| Compound | Space group | System | Theory | Remark | Result |
|---|---|---|---|---|---|
| Ga7AlAs8 | F-43m, cubic | Cd incorporated on the Al sublattice, alloy with ordered site occupancies | DD-RSH-CAM | spin-orbit coupling matters here, and is left out; may be too deep; this method missed its lab check | acceptor ionization energy (0/-) 0.19 eV; transition level ε(0/-) measured down from the CBM 1.52 eV |
| amorphous In-Zn-O with In:Zn = 1:1 | - | O atom (bonded to 2 In and 2 Zn; to 1 In and 3 Zn without the defect; 2.54 Å from the defect) at interstitial H (charge -1; as a hydroxyl; nearest metals Zn at 2.3 Å, In at 2.5 Å, Zn at 2.5 Å, Zn at 2.7 Å and In at 3.0 Å) | HSE06 on r²SCAN geometries | such values missed their lab check; a learned potential made the glass; it may ionize in a larger cell; metals trap two of the electrons, and in HSE06 such forms are almost never as stable as charge +1; includes a lasting rearrangement of the glass | nuclear quadrupole coupling constant C_Q of ¹⁷O 2.23 MHz |
| BN | F-43m, cubic | Mg incorporated on the B sublattice, charge 0, spin 1/2, about C3v symmetry, nucleus: N with 3 B at 1.50 to 1.51 Å and 1 Mg at 1.82 Å, 3.02 Å from the atom with the most spin, mean of 3 alike | DD-PBE0 on HSE06 geometries | - | ¹⁴N Fermi contact hyperfine constant 0.82 MHz; ¹⁴N dipolar HFCC A_dip (A∥ = A_iso + 2A_dip) 2.01 MHz; e²Qq/h (¹⁴N) -3.17 MHz; net spin within the atom's Voronoi cell 0.031 electrons |
| reaction Mo(C6H6)(CO)3* → Mo(cyclo[CCHCHCHCHCH])(CO)3* + H* on Mo(110) precovered with 11.4 H per nm² | - | 1.75 nm² surface supercell | r²SCAN+rVV10//rev-vdW-DF2 | the same calculation in rev-vdW-DF2 missed its lab check on clean surfaces' barriers; the barrier may be too high, as the path starts above the reactants' lowest state; it binds differently on the clean surface | transition-state energy relative to that on the clean surface, both referenced to the gas phase 2.05 eV |
| HfSiO4 | I41/amd, tetragonal | Co incorporated on the Hf sublattice, charge -2, spin 3/2, about Cs symmetry, nucleus: O with 1 Si at 1.60 Å and 1 Hf at 2.04 Å, 2.39 Å from the atom with the most spin | HSE | - | ¹⁷O Fermi contact term -6.70 MHz; ¹⁷O anisotropic hfi parameter (A∥ − a)/2 -1.88 MHz; electric quadrupole interaction constant eQV_zz/h of O-17 -3.38 MHz; nuclear quadrupole coupling asymmetry η 0.22; net spin within the atom's Voronoi cell 0.023 electrons; PAW-sphere s spin population of the atom 0.002 electrons |
| t-Hf0.5Zr0.5O2:Ho (P42/nmc) with 18.8% Ho on the cation sublattice and 4.69% charge-compensating V_O on the O sublattice | - | fully relaxed Hf13Zr13Ho6O61 supercell, one special quasi-random structure | HSE | not checked against measurements; the tetragonal cell is distorted, and is tetragonal only on average; nearer to cubic than to tetragonal | direction-averaged optical permittivity 4.42 |
| rock salt ZnO with Na on 16.7% of the cation sites and Y on 16.7% of the cation sites | - | stress-free, one quasi-random Zn32Na8Y8O48 cell | HSE06 on r²SCAN+rVV10 geometries | not checked against measurements | valence-band-edge shift from the wurtzite phase, referenced to the anions -0.34 eV; ΔCBM vs. wurtzite, anion alignment 0.36 eV |
| short-circuited Pt(111)/wurtzite Al0.67Sc0.33N(0001)/Pt(111) capacitor | - | 8-cation-plane film, zigzag-chain ordered alloy, fcc Pt electrodes strained in-plane to match the film, sharp interfaces, single domain, Mo monolayer in place of the interfacial Pt plane of the top electrode, P directed away from the top interface | HSE06 band edges on the r²SCAN+rVV10 line-up | this method missed its lab check; an electrode reconstructed | electron barrier height for polarization directed away from the interface 1.13 eV; φBn at the interface where P points from the film into the electrode 2.61 eV; hole barrier Φh at the interface with negative bound polarization charge 3.20 eV; EF − EV at the interface that the polarisation points towards 1.71 eV |
| amorphous Ga-Zn-O with Ga:Zn = 1:2 | - | O atom (bonded to 1 Ga and 3 Zn at 1.91 to 2.04 Å), defect-free, melt-quenched sample 5 | r²SCAN with semicore states | such values missed their lab check; a learned potential made the glass | nuclear quadrupole coupling constant C_Q of ¹⁷O -1.84 MHz |
| amorphous In-Ga-O with In:Ga = 1:2 | - | O atom (bonded to 1 In and 2 Ga; to 1 In and 3 Ga without the defect; 2.88 Å from the defect) at interstitial H (charge -1; as a hydroxyl; nearest metals Ga at 2.3 Å, In at 2.5 Å, In at 2.5 Å, In at 2.8 Å and Ga at 3.1 Å) | HSE06 on r²SCAN geometries | such values missed their lab check; a learned potential made the glass; metals trap two of the electrons, and in HSE06 such forms are almost never as stable as charge +1; includes a lasting rearrangement of the glass | nuclear quadrupole coupling constant C_Q of ¹⁷O 4.94 MHz |
| vapor-phase protonolysis of Rh(Me-amd)(CO)2 with HBr, releasing N,N'-dimethylacetamidine (HMe-amd) and leaving RhBr(CO)2 | - | HMe-amd: N,N'-dimethylacetamidine, Me-amd: N,N'-dimethylacetamidinate | collision-limit rate theory on ωB97M-V//ωB97X-D3(BJ) | this method missed its lab check on rates; no saddle was found, and the real rate may be far lower; the pair may be trapped as a complex | log10 of an upper bound on the high-pressure-limit rate coefficient in cm³ molecule⁻¹ s⁻¹ at 100 °C -10.6; log10 of an upper bound on the high-pressure-limit rate coefficient in cm³ molecule⁻¹ s⁻¹ at 200 °C -9.9; log10 of an upper bound on the high-pressure-limit rate coefficient in cm³ molecule⁻¹ s⁻¹ at 300 °C -9.6; log10 of an upper bound on the high-pressure-limit rate coefficient in cm³ molecule⁻¹ s⁻¹ at 400 °C -9.5 |
| pristine TiN (100) facet | - | surface Ti atom (bonded to 5 N, and to F of the adsorbate; 0.1 Å above the adsorbate-free surface's top heavy atom) beside reacted CF (split into C (on N and Ti) and F (on Ti)), coverage = 0.86/nm2 | PBEsol ΔSCF on r²SCAN+rVV10 geometries | its lab check passed, but had no case like this; its calibration, in a metal, may not carry over; other products may be lower | Ti 2p3/2 core-level binding energy relative to EF (calibrated against one experimental peak) 455.52 eV |